Compound & Space group & Case & Theory & Total magnetic moment per cell [μ_B] & Maximum atom-resolved spin moment [μ_B] \\
\hline
Y2GeMoO8 & I-4 & gallium substituting for germanium, substituted fraction x = 1/4 & r2SCAN+D3(BJ) & 1 & 0.165 \\